PBEsol ΔSCF on r2SCAN+rVV10 geometries predicts that an O atom (in C2F3O2; bonded to C, and to 3 Mg of the surface) of the adsorbed product of the step OH* + CF3COOH → O2CCF3* + H2O on hydroxylated MgO(111) (13.1 bridging OH/nm²) (1.09 nm⁻² coverage) (remark: its lab check passed, but had no case like this; the product may have lower forms) has an EB(O 1s) (adsorbate-free surface E_vac = 0, calibrated to one experimental line) of 535.69 eV and a ΔBE(O 1s) vs. the substrate peak of 3.32 eV.
r2SCAN with a full core hole predicts that an O atom (neighbours Ga at 1.85 Å (which has 4 O), Ga at 1.85 Å (4 O), Ga at 1.93 Å (5 O)) in Ga2O3 in the amorphous phase (defect-free quenched configuration #3, spectral broadening 1 eV, measured ZnO peak used as the energy calibration standard) (remark: such values missed their lab check; a learned potential made the glass) has an O K-edge absorption onset at a cross section of 0.25 Mb of 533.30 eV, a centre of gravity of the oxygen K-edge X-ray absorption spectrum over 528–548 eV of 538.98 eV, a X-ray absorption peak energy Ep (O K edge, 1st of 4 peaks) of 534.9 eV, an energy position of oxygen K-edge XANES peak 2 of 4 of 537.4 eV, a position of the 3rd of 4 oxygen K-edge X-ray absorption peaks of 538.9 eV and an O K-edge NEXAFS peak position (4th of 4) of 543.4 eV.
ωB97X-D3(BJ) gives an intermediate in the gas-phase ligand-exchange reaction AlF3 + BCl3 → AlClF2 + BCl2F (2S+1 = 1, both reactant-side and product-side bonds present) an Al–F distance (bond broken in the reaction) of 1.83 angstrom, a Mayer bond order for the aluminum–fluorine bond that undergoes cleavage in the reaction of 0.58, a B–Cl distance (bond broken in the reaction) of 2.06 angstrom, a Mayer bond order for the boron–chlorine bond that undergoes cleavage in the reaction of 0.68, an Al-Cl internuclear distance for the bond formed in going from reactants to products of 2.21 angstrom and a Mayer bond order of the Al–Cl bond formed in the reaction of 0.79.
binary-encounter-Bethe (BEB) theory on Hartree-Fock orbitals with an ωB97M-V threshold predicts that gaseous Nb(NtBu)F3 (name: (tert-butylimido)trifluoroniobium) (remark: not checked against measurements; Hartree-Fock's electronic state may differ from DFT's) has an electron-impact ionization rate constant (Maxwellian EEDF, Te = 2 eV) of 2.4e-16 m³/s, an electron-impact ionization rate constant (Maxwellian EEDF, Te = 3 eV) of 2.2e-15 m³/s, an electron-impact ionization rate constant (Maxwellian EEDF, Te = 5 eV) of 1.6e-14 m³/s and an electron-impact ionization rate constant (Maxwellian EEDF, Te = 10 eV) of 1e-13 m³/s.
r2SCAN + Landauer transport gives Cu substituting for Al at the Σ3 (112)[1-10] symmetric tilt grain boundary in L12 Al3Sc (0.61 solute atoms per nm²) (remark: this method missed its lab check on pure metals' clean boundaries; the solute hardly binds there; the solute's site lies off the boundary plane; may not be converged) an additional specific resistance due to the solute of 0.090 fΩ m², a specific resistance (resistance × area) of 1.87 fΩ m², a mean electron reflection probability of 51.2 % and a Landauer G/A of 0.2742 ×10¹⁵ S/m².
PBEsol ΔSCF on r2SCAN+rVV10 geometries gives a Cl atom (bonded to Si; Cl-Si 2.12 Å; one of 3 alike) of intact adsorbed Si2Cl6 on pristine surface of amorphous InGaZnO4 (0.86 nm⁻² coverage) (remark: its lab check passed, but had no case like this; one small patch, and a learned potential made the glass; at best metastable, as a reacted form is lower) an EB(Cl 2p3/2) (adsorbate-free surface E_vac = 0, calibrated to one experimental line) of 204.90 eV.
r2SCAN+rVV10 predicts that (dimethylamino)trimethylsilane adsorbed on TiN(111) with θ(O) = 1 at the next N sites and θ(H) = 1/3 on top of the O (in-plane cell area 0.93 nm²) has a d(N_ads–H_surf), shortest of 1.49 angstrom, a largest Si-N bond stretch on adsorption of 3 % and a Bader net charge of the adsorbate of 0.13 e.
RPBE gives an O vacancy near the interface of Al2O3 on Si(001) (0.2 Å into the amorphous Al2O3 from interface 1, the upper (001) face of Si against Al2O3, total charge 0, reaction: among the atoms of the O vacancy + H2, a step that breaks Si-Si, Al-O, O-Al, O-Al and H-H and forms Si-H, Si-H, Si-H and Al-H) (remark: one path at one site in one model; a more direct path may be much lower; not checked against measurements) a transition-state energy, ETS, with the bare neutral site and H2 in the gas phase as the energy zero of 2.30 eV.
r2SCAN + Landauer transport gives the Σ43 (556)[1-10] symmetric tilt grain boundary in bcc Nb (remark: this method missed its lab check; a lower structure may exist; may not be converged) a specific resistance (resistance × area) of 0.472 fΩ m², a mean electron reflection probability of 47.0 % and a Landauer G/A of 0.9942 ×10¹⁵ S/m².
HSE06//r2SCAN+rVV10 gives HF/fluorinated In2O3(111) (bixbyite, 3.4 HF per nm² adsorbed on a surface with 3.4 bridging F per nm²) (1.78 nm² slab cell) (remark: a rebuilt layer, which a real surface needn't reach) a slab VBM vs. vacuum of -8.14 eV and an E_CBM − E_vac of the slab of -5.29 eV.
rev-vdW-DF2 gives HCOOH* → COOH* + H* on ethylbenzene-precovered Mo(110) (1.7 molecules/nm²) (1.75 nm² cell, PhEt: ethylbenzene) (remark: not checked against measurements; the search may have missed a lower arrangement of the layer) a reaction energy for separately adsorbed reactants and products of -0.55 eV.
r2SCAN gives As on Si's site in alpha-quartz SiO2 in P3221 (net spin 1 μB at charge 0 and 0 μB at charge -1) (remark: one charge is never the lowest (negative U); this method missed its lab check) a (1-/0) CTL above the VBM of 3.48 eV and a (1-/0) CTL below the CBM of 3.13 eV.
r2SCAN+rVV10 predicts that the clean m-HfO2(-111) surface with an adsorbed Ir_2 cluster (remark: this method missed its lab check; reactions weren't searched for, so a lower one may exist) has an energy of the configuration with broken surface bonds relative to the lowest-energy intact one of -0.13 eV.
harmonic transition-state theory on optB88-vdW//rev-vdW-DF2 gives the reaction Rh(CH2CHCHCH2)(Cp)* + O* → Rh(cyclo[CCHCHCHCH])(CH2CHCHCH2)* + OH* on Rh(211) (remark: the same calculation in rev-vdW-DF2 missed its lab check on barriers; DFT didn't follow the whole path) a log10 of the forward rate constant in s⁻¹ at 200 °C, per site at unit coverages of -3.8, a log10 of the forward rate constant in s⁻¹ at 300 °C, per site at unit coverages of -0.8, a log10 of the forward rate constant in s⁻¹ at 400 °C, per site at unit coverages of 1.2 and a log10 of the reverse rate constant in s⁻¹ at 300 °C, per site at unit coverages of -9.3.
optB88-vdW//PBE0-D3(BJ) gives the gas-phase reaction BHBr2 → BBr + HBr (remark: not checked against measurements) an enthalpy of reaction at 298 K of 342.8 kJ/mol.
r2SCAN predicts that interstitial F at the Σ11 (113)[1-10] symmetric tilt grain boundary in fluorite CoSi2 (1.07 solute atoms per nm²) has a shortest F–Si interatomic distance of 1.74 angstrom and a solute-induced expansion normal to the boundary (relative to the clean boundary) of 0.01 angstrom.
RPBE//rev-vdW-DF2 predicts that the reaction Ru(C6H6)(chd)* → Ru(cyclo[CCHCHCHCHCH])(chd)* + H* on Ru(0001) precovered with 1.3 C6H6 per nm² (1.59 nm² cell, chd: 1,3-cyclohexadiene) (remark: this method puts whole depositions too far uphill) has a reaction energy for separately adsorbed reactants and products of -1.37 eV.
ωB97X-D3(BJ) gives the vapor-phase conversion of HfF4 and CH3 into HfF3 and CH3F by an abstraction mechanism a molar reaction entropy ΔrS at T = 298 K and p = 1 bar of 19.1 J/(mol K) and a ΔZPE of reaction of 18.5 kJ/mol.
RPBE on rescaled rev-vdW-DF2 geometries predicts that Ag in place of one Pt atom 2.3 Å below the Pt(111) surface (remark: the same calculation in rev-vdW-DF2 missed its lab check on pure metals) has a reaction energy ΔE for host + Ag(s) → Ag-substituted host + Pt(s) of 0.01 eV and a segregation energy E_seg with respect to the same type of site at a depth of 4.6 Å (negative if this site is favoured) of -0.15 eV.
r2SCAN ΔSCF gives the Ta(Si) defect in Si (charge +1, atom: Si with 4 Si at 2.36 to 2.43 Å and 1 Ta at 3.16 Å, 3.2 Å from the defect) (remark: such values missed their lab check; one k-point can split like atoms by about 0.3 eV; the frozen core may make Si's shifts 10 to 20% too large) a binding-energy shift of the Si 2p photoemission peak from its position in the defect-free material of 0.46 eV, an initial-state term of ΔEB(Si 2p) (defective minus perfect crystal) of 0.53 eV and a final-state contribution to the Si 2p core-level shift relative to the perfect crystal of -0.07 eV.
HSE06 ΔSCF on r2SCAN geometries predicts that an O atom (of a hydroxyl; neighbours In at 2.14 Å (which has 5 O), In at 2.20 Å (6 O), In at 2.60 Å (5 O); H at 1.000 Å; 1.0 Å from the defect) at an O vacancy holding two H (charge +2; as one H on metal and a hydroxyl; the missing O was bonded to 3 In and 1 Zn; nearest metals In at 2.1 Å, In at 2.1 Å, In at 2.6 Å, Zn at 2.7 Å and In at 3.6 Å) in amorphous InGaZnO_x (In/Ga/Zn molar ratio 5/1/3) (remark: a learned potential made the glass; includes a lasting rearrangement of the glass; without the cell's charged background, about 0.2 eV higher per unit of positive charge) has a ΔEB(O 1s) with respect to the pristine-film O average of 0.98 eV.
binary-encounter-Bethe (BEB) theory on Hartree-Fock orbitals with an ωB97M-V threshold predicts that gaseous SiClBr2 (name: dibromochlorosilyl radical) (remark: not checked against measurements) has a total ionization cross section at an incident electron energy of 70 eV of 13.4 Å², a total ionization cross section at an incident electron energy of 100 eV of 12.6 Å², a total ionization cross section at an incident electron energy of 200 eV of 9.50 Å², a total ionization cross section at an incident electron energy of 500 eV of 5.33 Å² and a total ionization cross section at an incident electron energy of 1000 eV of 3.17 Å².
RPBE//rev-vdW-DF2 gives the conversion of MoI4(g) + 3 SiH3N(CH3)2(g) into MoSi2(s) + SiI4(g) + 3 HN(CH3)2(g) + 3 H2(g) (remark: this method missed its lab check, putting depositions too far uphill) an electronic energy of reaction of -2.40 eV, a Gibbs reaction energy at 200 °C, all gases at 1 bar each of -3.64 eV, a Gibbs reaction energy at 300 °C, all gases at 1 bar each of -3.91 eV and a Gibbs reaction energy at 400 °C, all gases at 1 bar each of -4.19 eV.
PBEsol on r2SCAN geometries gives Al_Ta in a-Ta40W35Si25 (site-averaged) (remark: not checked against measurements; a learned potential made the glass; only 2 sites gave a value) a ΔE_sub, reference: bulk Al, bulk Ta of 0.45 eV.